DFT results

Crystal, Symmetry, Case, Method, Remark, Result
Rb2TeAt6, I4/m, "neutral At_Te, 36-atom supercell", M08-HX, doubtful, calculated largest eigenvalue gap in the neighborhood of the Fermi level 2.413 eV
Sr2YAsO6, R-3, -, AK13, -, calculated largest eigenvalue gap in the neighborhood of the Fermi level 4.478 eV; calculated highest occupied to lowest unoccupied eigenvalue gap 4.478 eV
Fr2SiCl6, Fm-3m, "S_Cl, site fraction 1/24", DFT (PBEsol), doubtful: the cell isn't fully relaxed, calculated largest eigenvalue gap in the neighborhood of the Fermi level 2.335 eV; calculated highest occupied to lowest unoccupied eigenvalue gap 0.000 eV
silver vanadium selenide Ag3VSe4, P-43m, "neutral Va_Se, 32-atom supercell", hybrid DFT (HSE06), -, calculated largest eigenvalue gap in the neighborhood of the Fermi level 1.580 eV; calculated highest occupied to lowest unoccupied eigenvalue gap 1.580 eV
LiBaP, P-6m2, "Sc substituting for Ba, 1 in 8", HSE06+SOC, -, calculated largest eigenvalue gap in the neighborhood of the Fermi level 0.856 eV; M_tot per cell 1 Bohr magnetons; maximum site-projected spin moment 0.454 Bohr magnetons; largest magnitude of the atomic orbital moment μL 0.735 Bohr magnetons
NaCd2GaO4, I-42m, -, r²SCAN+D3(BJ), -, calculated largest eigenvalue gap in the neighborhood of the Fermi level 1.445 eV; calculated highest occupied to lowest unoccupied eigenvalue gap 1.445 eV
SrLaAuSTe2, Cmcm, "neutral La-on-Au antisite, 36-atom cell", hybrid DFT (HSE06), "doubtful: the moment doesn't fit the electron count, so bands are partly filled on this k-mesh", calculated largest eigenvalue gap in the neighborhood of the Fermi level 1.146 eV; calculated highest occupied to lowest unoccupied eigenvalue gap 0.000 eV; M_tot per cell 1.75 Bohr magnetons; maximum site-projected spin moment 0.327 Bohr magnetons
Cd2Zn5S6Te, R3m, "neutral Vac_Cd (site 2 of 2), 42-atom supercell", DFT (r2SCAN), -, calculated largest eigenvalue gap in the neighborhood of the Fermi level 1.442 eV; calculated highest occupied to lowest unoccupied eigenvalue gap 0.000 eV